crystal; symmetry; method; ratio of the best axis's peak power factor with electrons at 600 K to the worst axis's at that doping; ratio of the best axis's peak power factor with holes at 600 K to the worst axis's at that doping; complexity factor with 10²¹ holes per cm³ at 600 K
SrCdO2; Pnma; Boltzmann transport at a constant relaxation time (r2SCAN's bands fitted to HSE06's, with spin-orbit coupling); 1.1; 27.7; 2.9